Simulation summary

| formula | case | method | remark | result |
|---|---|---|---|---|
| GaAs(110) (clean surface) | surface Ga atom (bonded to 3 As, and to N of the adsorbate; 0.2 Å below the adsorbate-free surface's top heavy atom) beside intact adsorbed SiMe3(NHSiMe3), coverage 0.74 per nm² | r²SCAN ΔSCF on r²SCAN+rVV10 geometries | its lab check passed, but had no case like this; its calibration, in a metal, may not carry over | Ga 2p3/2 BE (vs. E_vac of the adsorbate-free surface, one-point calibration to experiment) 1122.01 eV |
| bare β-Ga2O3(010) | surface Ga atom (bonded to 3 O, and to O of the adsorbate; 0.4 Å below the adsorbate-free surface's top heavy atom) beside intact adsorbed HCOOH, coverage 0.73 per nm² | PBEsol ΔSCF on r²SCAN+rVV10 geometries | its lab check passed, but had no case like this; the surface is metastable, as it has a lower form; its calibration, in a metal, may not carry over; at best metastable, as a reacted form is lower; a bond of the surface opens | Ga 2p3/2 BE (vs. E_vac of the adsorbate-free surface, one-point calibration to experiment) 1123.17 eV |
| In0.5Ga0.5As(110) (clean surface) | surface Ga atom (bonded to 3 As, and to F of the adsorbate; 2.7 Å below the adsorbate-free surface's top heavy atom) beside reacted NF3 (split into F2N (on As) and F (on Ga and In)), coverage 0.69 per nm² | HSE06 ΔSCF on r²SCAN+rVV10 geometries | its lab check passed, but had no case like this; the alloy is an ordered stand-in; its calibration, in a metal, may not carry over; other products may be lower | Ga 2p3/2 BE (vs. E_vac of the adsorbate-free surface, one-point calibration to experiment) 1122.13 eV |
| bare GaN(10-10) | surface Ga atom (bonded to 3 N, and to Cl of the adsorbate; 0.2 Å below the adsorbate-free surface's top heavy atom) beside intact adsorbed Cl2, coverage 1.01 per nm² | PBEsol ΔSCF on r²SCAN+rVV10 geometries | its lab check passed, but had no case like this; its calibration, in a metal, may not carry over; at best metastable, as a reacted form is lower | Ga 2p3/2 BE (vs. E_vac of the adsorbate-free surface, one-point calibration to experiment) 1122.10 eV |
| bare W(110) | Ga atom (bonded to 3 C, and to 3 W of the surface) of intact adsorbed GaMe3, coverage 0.88 per nm² | RPBE ΔSCF on r²SCAN+rVV10 geometries | its lab check passed, but had no case like this; its calibration, in a metal, may not carry over; at best metastable, as a reacted form is lower | BE(Ga 2p3/2) relative to the Fermi edge with single-line experimental calibration 1116.13 eV |
| clean Pd(111) surface | Ga atom (in CH3Ga; bonded to C, and to 3 Pd of the surface) of reacted GaMe3 (split into CH3Ga (on Pd) and 2 × CH3 (on Pd)), coverage 0.95 per nm² | r²SCAN ΔSCF on r²SCAN+rVV10 geometries | its lab check passed, but had no case like this; its calibration, in a metal, may not carry over; other products may be lower | BE(Ga 2p3/2) relative to the Fermi edge with single-line experimental calibration 1116.20 eV |
| bare Ge(100), with buckled dimers (p(2×2)) | Ga atom (bonded to 3 C, and to Ge of the surface) of intact adsorbed GaMe3, coverage 0.78 per nm² | HSE06 ΔSCF on r²SCAN+rVV10 geometries | its lab check passed, but had no case like this; its calibration, in a metal, may not carry over; at best metastable, as a reacted form is lower | Ga 2p3/2 BE (vs. E_vac of the adsorbate-free surface, one-point calibration to experiment) 1120.15 eV |
| hydroxylated bixbyite In2O3(111) substrate with 3.4 × 10¹⁴ bridging OH groups/cm² | Ga atom (in C2H6Ga; bonded to 2 C, and to 2 O of the surface) of the adsorbed product of the step O-H* + GaMe3 → O-GaMe2* + CH4, coverage 0.56 per nm² | HSE06 ΔSCF on r²SCAN+rVV10 geometries | its lab check passed, but had no case like this; its calibration, in a metal, may not carry over; the product may have lower forms | Ga 2p3/2 BE (vs. E_vac of the adsorbate-free surface, one-point calibration to experiment) 1121.08 eV |
| bare C54-TiSi2(001) | Ga atom (bonded to Si of the surface) of reacted GaCl3 (split into Ga (on Si) and 3 × Cl (on Ti)), coverage 0.64 per nm² | RPBE ΔSCF on r²SCAN+rVV10 geometries | its lab check passed, but had no case like this; the thin slab distorts; the surface is metastable, as it has a lower form; its calibration, in a metal, may not carry over; other products may be lower | BE(Ga 2p3/2) relative to the Fermi edge with single-line experimental calibration 1117.12 eV |